We ran r2SCAN on NbFeAl$_2$ (P4/mmm) and found that its electrons per atom (filled shells, Nb 4d) is 4.4, its band centre from the Fermi level (filled shells, Nb 4d) is -2.07 eV, its electrons per atom (filled shells, Fe 3d) is 7.1, its band centre from the Fermi level (filled shells, Fe 3d) is -1.42 eV, its electrons per atom (filled shells, Al 3p) is 2.2 and its band centre from the Fermi level (filled shells, Al 3p) is -3.46 eV. When ordered Sr$_{0.5}$Ca$_{0.5}$N (C2/m) is calculated with r2SCAN, the electrons per atom (filled shells, N 2p) is 4.3 and the band centre from the valence band top (filled shells, N 2p) is -2.39 eV. When Ba$_4$SrAg (P2$_1$/m) is calculated with r2SCAN, the electrons per atom (filled shells, Ba 5p) is 6.0, the band centre from the Fermi level (filled shells, Ba 5p) is -14.61 eV, the electrons per atom (filled shells, Ag 4d) is 9.9 and the band centre from the Fermi level (filled shells, Ag 4d) is -4.86 eV. When Li2BaSnSe4 (I-42m, no. 121) is calculated with r²SCAN+rVV10, the electrons per atom (filled shells, Ba 5p) is 6.0, the band centre from the valence band top (filled shells, Ba 5p) is -12.23 eV, the electrons per atom (filled shells, Sn 5s) is 1.2, the band centre from the valence band top (filled shells, Sn 5s) is -7.68 eV, the electrons per atom (filled shells, Sn 5p) is 2.1 and the electrons per atom (filled shells, Se 4p) is 5.0. We ran r2SCAN on Hg$_2$GeO$_4$ (Fddd) and found that its electrons per atom (filled shells, O 2p) is 5.1 and its band centre from the valence band top (filled shells, O 2p) is -2.49 eV. We ran r2SCAN on LiIrB (Fddd) and found that its electrons per atom (filled shells, Ir 5d) is 7.9, its band centre from the Fermi level (filled shells, Ir 5d) is -3.90 eV, its electrons per atom (filled shells, B 2p) is 2.7 and its band centre from the Fermi level (filled shells, B 2p) is -4.48 eV. We ran r²SCAN+rVV10 on Tl4PuS4 (C2/m) and found that its electrons per atom (filled shells, S 3p) is 4.5 and its band centre from the valence band top (filled shells, S 3p) is -2.24 eV. When AgIrTeO$_6$ (P-31c) is calculated with r2SCAN, the electrons per atom (filled shells, Te 5p) is 1.3, the band centre from the valence band top (filled shells, Te 5p) is -6.76 eV, the electrons per atom (filled shells, O 2p) is 4.9 and the band centre from the valence band top (filled shells, O 2p) is -4.24 eV. We ran r²SCAN+U on CoFeP$_4$O$_{12}$ (C2/c) and found that its electrons per atom (filled shells, Co 3d) is 7.2, its band centre from the valence band top (filled shells, Co 3d) is -3.41 eV, its electrons per atom (filled shells, Fe 3d) is 6.1, its band centre from the valence band top (filled shells, Fe 3d) is -3.26 eV, its electrons per atom (filled shells, P 3p) is 1.0 and its band centre from the valence band top (filled shells, P 3p) is -7.41 eV. We ran r²SCAN+U on Ag$_4$CoF$_7$ (P-1) and found that its electrons per atom (filled shells, Ag 4d) is 9.9, its band centre from the valence band top (filled shells, Ag 4d) is -1.41 eV, its electrons per atom (filled shells, Co 3d) is 6.7, its band centre from the valence band top (filled shells, Co 3d) is -5.98 eV, its electrons per atom (filled shells, F 2p) is 5.7 and its band centre from the valence band top (filled shells, F 2p) is -4.24 eV. When C$_2$H$_7$N$_3$S (P2$_1$/c) is calculated with r²SCAN+rVV10, the electrons per atom (filled shells, C 2p) is 2.5, the band centre from the valence band top (filled shells, C 2p) is -5.53 eV, the electrons per atom (filled shells, H 1s) is 0.5, the band centre from the valence band top (filled shells, H 1s) is -6.42 eV, the electrons per atom (filled shells, N 2p) is 3.6 and the band centre from the valence band top (filled shells, N 2p) is -5.28 eV. We ran r²SCAN+U on Cs2Cu2IrO6 (R-3m) and found that its electrons per atom (filled shells, Cs 5p) is 5.9, its band centre from the Fermi level (filled shells, Cs 5p) is -7.70 eV, its electrons per atom (filled shells, Cu 3d) is 9.4, its band centre from the Fermi level (filled shells, Cu 3d) is -3.01 eV, its electrons per atom (filled shells, Ir 5d) is 6.0 and its band centre from the Fermi level (filled shells, Ir 5d) is -5.30 eV. When Pd$_5$Au$_4$ (C2/m) is calculated with r2SCAN, the electrons per atom (filled shells, Pd 4d) is 9.4, the band centre from the Fermi level (filled shells, Pd 4d) is -2.00 eV, the electrons per atom (filled shells, Au 5d) is 9.7 and the band centre from the Fermi level (filled shells, Au 5d) is -3.85 eV. We ran r²SCAN+rVV10 on Tl$_4$Y$_3$InS$_8$ (R-3m) and found that its electrons per atom (filled shells, Tl 6s) is 1.9, its band centre from the valence band top (filled shells, Tl 6s) is -4.63 eV, its electrons per atom (filled shells, Tl 6p) is 0.9, its electrons per atom (filled shells, Y 4d) is 1.7, its electrons per atom (filled shells, In 5s) is 0.9 and its band centre from the valence band top (filled shells, In 5s) is -6.53 eV. When TiTa$_5$Nb$_2$ (I4/mmm) is calculated with r2SCAN, the electrons per atom (filled shells, Ti 3d) is 2.8, the band centre from the Fermi level (filled shells, Ti 3d) is -1.28 eV, the electrons per atom (filled shells, Ta 5d) is 4.0, the band centre from the Fermi level (filled shells, Ta 5d) is -1.66 eV, the electrons per atom (filled shells, Nb 4d) is 4.4 and the band centre from the Fermi level (filled shells, Nb 4d) is -1.71 eV. We ran r²SCAN+rVV10 on C$_{21}$H$_{23}$NO$_5$S (P1) and found that its electrons per atom (filled shells, C 2p) is 2.8, its band centre from the valence band top (filled shells, C 2p) is -4.30 eV, its electrons per atom (filled shells, H 1s) is 0.7, its band centre from the valence band top (filled shells, H 1s) is -5.04 eV, its electrons per atom (filled shells, O 2p) is 4.5 and its band centre from the valence band top (filled shells, O 2p) is -3.50 eV. When CoPt$_2$Te$_6$ (C2/m) is calculated with r²SCAN+rVV10, the electrons per atom (filled shells, Co 3d) is 8.0, the band centre from the Fermi level (filled shells, Co 3d) is -1.58 eV, the electrons per atom (filled shells, Pt 5d) is 8.8, the band centre from the Fermi level (filled shells, Pt 5d) is -4.15 eV, the electrons per atom (filled shells, Te 5s) is 1.9 and the band centre from the Fermi level (filled shells, Te 5s) is -11.58 eV. When ZnSnO$_3$ (R-3c) is calculated with r2SCAN, the electrons per atom (filled shells, O 2p) is 5.2 and the band centre from the valence band top (filled shells, O 2p) is -2.28 eV. When Y2Pd2In (P4/mbm) is calculated with r2SCAN, the electrons per atom (filled shells, Y 4d) is 1.9, the band centre from the Fermi level (filled shells, Y 4d) is -2.40 eV, the electrons per atom (filled shells, Pd 4d) is 9.3, the band centre from the Fermi level (filled shells, Pd 4d) is -3.39 eV, the electrons per atom (filled shells, In 5s) is 1.2 and the band centre from the Fermi level (filled shells, In 5s) is -5.66 eV. When FeUO$_4$ (Pca2$_1$) is calculated with r²SCAN+U, the electrons per atom (filled shells, O 2p) is 4.7 and the band centre from the valence band top (filled shells, O 2p) is -3.93 eV. When PaNiBN (P4/nmm) is calculated with r2SCAN, the electrons per atom (filled shells, Pa 6d) is 2.5, the band centre from the Fermi level (filled shells, Pa 6d) is -4.00 eV, the electrons per atom (filled shells, Pa 5f) is 1.6, the band centre from the Fermi level (filled shells, Pa 5f) is -1.94 eV, the electrons per atom (filled shells, Ni 3d) is 8.6 and the band centre from the Fermi level (filled shells, Ni 3d) is -2.81 eV. We ran r2SCAN on Sr$_2$Pt$_2$Al (Fdd2) and found that its electrons per atom (filled shells, Pt 5d) is 9.3, its band centre from the Fermi level (filled shells, Pt 5d) is -3.25 eV, its electrons per atom (filled shells, Al 3p) is 2.6 and its band centre from the Fermi level (filled shells, Al 3p) is -2.70 eV. We ran r2SCAN on Sr$_8$In$_2$Ge (C2/m) and found that its electrons per atom (filled shells, Ge 4p) is 4.2 and its band centre from the Fermi level (filled shells, Ge 4p) is -1.56 eV. We ran r2SCAN on ScMg$_2$Au$_3$ (P-3m1) and found that its electrons per atom (filled shells, Sc 3d) is 2.0, its band centre from the Fermi level (filled shells, Sc 3d) is -2.52 eV, its electrons per atom (filled shells, Au 5d) is 9.7 and its band centre from the Fermi level (filled shells, Au 5d) is -5.09 eV. We ran r2SCAN on Cu$_2$ZnAl (P4/mmm) and found that its electrons per atom (filled shells, Cu 3d) is 9.8, its band centre from the Fermi level (filled shells, Cu 3d) is -3.99 eV, its electrons per atom (filled shells, Zn 3d) is 10, its band centre from the Fermi level (filled shells, Zn 3d) is -7.97 eV, its electrons per atom (filled shells, Al 3p) is 2.8 and its band centre from the Fermi level (filled shells, Al 3p) is -4.57 eV. We ran r²SCAN+U on InU3O10 (P-1) and found that its electrons per atom (filled shells, U 5f) is 2.5, its band centre from the valence band top (filled shells, U 5f) is -2.69 eV, its electrons per atom (filled shells, O 2p) is 4.5 and its band centre from the valence band top (filled shells, O 2p) is -3.28 eV. We ran r2SCAN on Ba$_5$Pt$_2$ (C2/c) and found that its electrons per atom (filled shells, Ba 5p) is 6.0, its band centre from the Fermi level (filled shells, Ba 5p) is -14.35 eV, its electrons per atom (filled shells, Pt 5d) is 9.5 and its band centre from the Fermi level (filled shells, Pt 5d) is -2.85 eV. When Sr$_2$SnGeTe$_5$ (Cmc2$_1$) is calculated with r²SCAN+rVV10, the electrons per atom (filled shells, Sn 5s) is 1.8, the band centre from the Fermi level (filled shells, Sn 5s) is -6.04 eV, the electrons per atom (filled shells, Sn 5p) is 2.0, the electrons per atom (filled shells, Ge 4s) is 1.5, the band centre from the Fermi level (filled shells, Ge 4s) is -9.32 eV and the electrons per atom (filled shells, Ge 4p) is 2.4. When KAg$_2$AsSe$_3$S (Cm) is calculated with r²SCAN+rVV10, the electrons per atom (filled shells, As 4p) is 2.8, the electrons per atom (filled shells, Se 4p) is 4.6, the band centre from the valence band top (filled shells, Se 4p) is -2.90 eV, the electrons per atom (filled shells, S 3p) is 4.7 and the band centre from the valence band top (filled shells, S 3p) is -3.41 eV. We ran r2SCAN on LaYAg3 (Cmcm) and found that its electrons per atom (filled shells, La 5d) is 2.3, its band centre from the Fermi level (filled shells, La 5d) is -1.99 eV, its electrons per atom (filled shells, La 4f) is 0.1, its band centre from the Fermi level (filled shells, La 4f) is -1.77 eV, its electrons per atom (filled shells, Y 4d) is 2.0 and its band centre from the Fermi level (filled shells, Y 4d) is -1.70 eV. We ran r²SCAN+rVV10 on Rb$_2$Cu$_2$PdBr$_6$ (C2/m) and found that its electrons per atom (filled shells, Br 4p) is 5.5 and its band centre from the valence band top (filled shells, Br 4p) is -3.08 eV. When Ca$_2$Ni$_4$ZnAs$_3$ (P-4m2) is calculated with r2SCAN, the electrons per atom (filled shells, As 4p) is 4.2 and the band centre from the Fermi level (filled shells, As 4p) is -4.12 eV.